- KBa3Hf2Nb2O12 [P-4m2]: r²SCAN+rVV10 calculated band gap 0.00 eV